DFT results

With r2SCAN meta-GGA, we obtain for ZrWIr6 [P-6m2] an electronic density of states near the Fermi level (within about 0.2 eV) of 0.397 states/eV per atom.